Simulation summary

## gaseous [Y(SiMe3)3]2
PBE0-D3(BJ) results
minimum Y-Si distance from the central atom to a ligand: 2.910 angstrom
longest yttrium-silicon distance from centre to ligand: 3.131 angstrom
intrinsic atomic orbital charge on the central Y: 0.68 e
q(Y) of the central atom from Bader analysis: 1.69 e
distance between the two central atoms: 3.026 angstrom